{"formula": "RbCaCoH6", "sg": "#216", "xc": "r2SCAN", "cell volume per atom [Å^3/atom]": 12}
{"formula": "MgNbIr2", "sg": "#139", "xc": "r2SCAN", "ε″ (interband, 3 eV)": 26, "ε″ (interband, 5 eV)": 12}
{"formula": "La8Ir3AsTe4", "sg": "#166", "xc": "r2SCAN+rVV10", "unscreened plasma frequency [eV]": 2.21, "root mean square (RMS) electron velocity on the Fermi surface [×10⁵ m/s]": 3.25, "ρ·λ [×10⁻¹⁶ Ω m²]": 34.7, "min. plasma freq. [eV]": 1.89, "plasma frequency along the direction where it is highest [eV]": 2.74, "product of bulk resistivity and mean free path (ρ_0λ) along the optimal axis [×10⁻¹⁶ Ω m²]": 24.7}
{"formula": "Zn(H2SO4)2(HSO4)2", "sg": "#14", "xc": "r2SCAN+rVV10", "number of electrons in occupied 3d states per Zn atom": 10, "zinc 3d band centre (filled states only, valence band top at zero) [eV]": -3.43, "number of electrons in occupied 1s states per H atom": 0.4, "hydrogen 1s band centre (filled states only, valence band top at zero) [eV]": -8.51, "number of electrons in occupied 3p states per S atom": 1.3, "sulfur 3p band centre (filled states only, valence band top at zero) [eV]": -6.47}